Calculated properties

CaH12O6Br2 [P321], -0.5% uniaxial strain along [0001]
functional: MACE-MPA-0 (machine-learned potential)
energy relative to the unstrained cell: 0.021 meV/atom
uniaxial stress, positive in tension: -0.120 GPa

ordered Sc$_{0.875}$Al$_{0.125}$N [P2/m, #10]
functional: DFT (PBE)
formation energy: -1.78 eV per atom